Calculated properties

| formula | space group | system | theory | result |
|---|---|---|---|---|
| TaO(PO4) | No. 85 | temperature: 1200 | PET-MAD | average coefficient of linear thermal expansion between 300 K and 1200 K from MD simulations using a universal machine-learning potential 3.5 ×10⁻⁶ K⁻¹; difference between the highest and lowest axial thermal expansion coefficients over 300–1200 K from molecular dynamics with a universal machine-learning potential 0.2 ×10⁻⁶ K⁻¹ |
| LuScPt2In | No. 136 | temperature: 1200 | PET-MAD, by classical dynamics | average coefficient of linear thermal expansion between 300 K and 1200 K from MD simulations using a universal machine-learning potential 13.8 ×10⁻⁶ K⁻¹ |
| K2PdAs2 | No. 63 | temperature: 1200 | PET-MAD | average coefficient of linear thermal expansion between 300 K and 1200 K from MD simulations using a universal machine-learning potential 36.4 ×10⁻⁶ K⁻¹; difference between the highest and lowest axial thermal expansion coefficients over 300–1200 K from molecular dynamics with a universal machine-learning potential 88.5 ×10⁻⁶ K⁻¹ |
| TlVWO6 | No. 46 | temperature: 1200 | PET-MAD | average coefficient of linear thermal expansion between 300 K and 1200 K from MD simulations using a universal machine-learning potential 5.9 ×10⁻⁶ K⁻¹ |